DFT results

PtAu2Al6 in #139
functional: DFT (r2SCAN)
formation enthalpy: -0.65 eV per atom